Simulation summary

| compound | case | theory | remark | result |
|---|---|---|---|---|
| dried amorphous SiO2, with strained, exposed Si and 1.4 free OH per nm² | C atom (bonded to 2 H, O and C; one of 3 alike) of intact adsorbed (3-aminopropyl)triethoxysilane, coverage 0.69 per nm² | PBEsol ΔSCF on r²SCAN+rVV10 geometries | not checked against measurements; one small patch, and a learned potential made the glass; the surface is metastable, as it has a lower form | core-level C 1s binding-energy shift (relative to C bonded to 2 H, O and C in gaseous APTES) 0.69 eV |
| hydroxylated monoclinic HfO2(-111), with 2.3 terminal OH and 2.3 bridging OH per nm² | C atom (bonded to 3 H and C; one of 3 alike) of intact adsorbed tBuOH, coverage 0.76 per nm² | PBEsol ΔSCF on r²SCAN+rVV10 geometries | not checked against measurements | core-level C 1s binding-energy shift (relative to C bonded to 3 H and C in gaseous tBuOH) -0.58 eV |
| hydroxylated (0001) surface of α-Al<sub>2</sub>O<sub>3</sub> with a bridging OH density of 15.3 nm⁻² | C atom (in a molecule with no bond to the surface; bonded to 2 H, N and C) of intact adsorbed (3-aminopropyl)triethoxysilane, coverage 0.73 × 10¹⁴ cm⁻² | r²SCAN ΔSCF on r²SCAN+rVV10 geometries | not checked against measurements | core-level C 1s binding-energy shift (relative to C bonded to 2 H, N and C in gaseous APTES) -0.26 eV; initial-state part of the C 1s shift (relative to C bonded to 2 H, N and C in gaseous APTES) 0.49 eV; final-state (screening) part of the C 1s shift (relative to C bonded to 2 H, N and C in gaseous APTES) -0.75 eV |
| Ir(111) with one fcc-bound O atom per four top-layer Ir atoms (2×2 periodicity) | C atom (bonded to 3 H and N; one of 2 alike) of intact adsorbed SiH3(NMe2), coverage 0.98 × 10¹⁴ cm⁻² | PBEsol ΔSCF on r²SCAN+rVV10 geometries | not checked against measurements; at best metastable, as a reacted form is lower | core-level C 1s binding-energy shift (relative to C bonded to 3 H and N in gaseous SiH3(NMe2), after adding the adsorbate-free surface's work function) -0.76 eV |